Simulation summary

AgNiTe2 (R-3m), neutral Ni interstitial, 28-atom cell
functional: r2SCAN
max. displacement of host atoms: 0.340 angstrom

scheelite calcium tungstate, Sr substitutional on Ca, 12.5% Sr
functional: DD-RSH-CAM
calculated largest Eg near the Fermi energy: 7.075 eV
calculated ε(lowest unoccupied) − ε(highest occupied): 7.075 eV

Mg3Cd3S2Te4 (P1), Sb substituting for Te (site 3 of 4), 1 in 12
functional: PBEsol
remark: doubtful
substitutional energy: 1.77 eV

YScB4 (P6/mmm), Zr substitutional on Y, 1 in 9
functional: r2SCAN
substitutional energy: -1.02 eV

Ag2In, (101)-cut slab, about 8 Å thick ({610} on the underlying cubic axes)
functional: WC
work function: 4.16 eV

Zr5TiN6 (P-3m1), neutral N vacancy (site 1 of 3), 36-atom cell, from the pure elements
functional: r2SCAN+D3(BJ)-ATM
E_f: 3.69 eV

Nb5W2Mo5 (C2/m), neutral Nb vacancy (next to 6 Mo, 6 Nb and 2 W), 36-atom cell, from the pure elements
functional: PBEsol
E_f: 4.10 eV

Sc4Ag2InAl (R-3m)
functional: PET-OMat-S (machine-learned potential)
shear modulus (VRH average): 31.65 GPa
E_Hill: 83.20 GPa
elastic stiffness c11: 134.8 GPa
elastic stiffness c12: 51.57 GPa
elastic stiffness c13: 38.43 GPa
elastic stiffness c33: 146.0 GPa

Hf2FeIr2CuGa2 (P-4m2), neutral Fe vacancy, 32-atom cell
functional: r2SCAN
mean radial displacement of the defect's first coordination shell (positive outward): -0.044 angstrom
max. displacement of host atoms: 0.100 angstrom

In2Ga2S5Se (C2), neutral S vacancy (site 2 of 3), 30-atom cell
functional: r2SCAN
max. displacement of host atoms: 0.517 angstrom

ScPt2In (P4/mmm)
functional: HSE06
calculated band gap: 0.00 eV

NaAlP2Se6, neutral Na vacancy in a sheet, 40-atom cell
functional: r2SCAN
work function: 6.40 eV

SrMnGa2Ge (P2/m), Si substitutional on Ga, 1 in 12
functional: r2SCAN+rVV10
N(E) within ~0.4 eV of EF: 0.420 states/eV per atom
degree of spin polarisation around EF: 13.75 %
total spin magnetic moment of the cell: 11.1 Bohr magnetons
maximum local spin moment: 2.240 Bohr magnetons

Bi2InSbTe6, (010)-cut slab, about 10 Å thick (on the ordered crystal's own axes), with Sc for the outermost Sb
functional: PBEsol
average nearest-neighbor distance: 2.981 angstrom
thickness t measured between outermost atomic centres: 6.362 angstrom
distance from a substituent to the closest unsubstituted atom of the slab: 2.806 angstrom

YRhBi2(100) surface (P4/nmm), 6.8 Å film
functional: LDA
work function: 4.23 eV

HfZrV2S8 (C2/m), atomically thin sheet, 2 layers
functional: HSE06+D3(BJ)
maximum local spin moment: 1.095 Bohr magnetons